Calculated properties

w-BN, Ni_B center, 1 in 36 | LDA | net spin magnetization integrated over the cell 3 μ_B | max. atomic spin moment ms 1.474 μ_B
MnCo2Sn (space group Fm-3m), Ag substituting for Mn, 12.5% Ag | r2SCAN | electronic density of states near the Fermi level (within about 0.4 eV) 0.521 states/eV per atom | spin polarization ratio near the Fermi energy -8.42 % | net spin magnetization integrated over the cell 40.08 μ_B | max. atomic spin moment ms 3.527 μ_B
As2 S1 Sc3 (space group P-3m1, no. 164) | HSE06 | theoretical energy band gap 0.0 eV
Nb3 V1 (space group Fm-3m, no. 225) | PBEsol | electronic density of states near the Fermi level (within about 0.4 eV) 1.497 states/eV per atom
F2 Hf1 O6 P2 (space group P-3m1, no. 164) | SCAN+rVV10 | average electron effective mass 0.92 m₀
Mo3 Ta3 V2 (space group Immm, no. 71), (0 1 0) surface plane, 6.7 Å film | r2SCAN | surface energy σ 2.9 J m⁻²
Cu2 Ni1 O4 Sn1 (space group P2/m, no. 10), Co_Cu center (site 2 of 2), 6.25% Co | PBEsol+U | net spin magnetization integrated over the cell 18 μ_B | max. atomic spin moment ms 2.090 μ_B
Hf1 Sn4 Ti6 (space group R-3m, no. 166) | PBEsol | elastic tensor component C33 266.3 GPa | elastic tensor component C44 34.17 GPa | isotropic Poisson ratio (VRH) 0.340 | polycrystalline longitudinal elastic wave velocity vl 4.820 km s⁻¹ | polycrystalline shear wave velocity 2.374 km s⁻¹ | θD from the mean sound velocity 299.4 K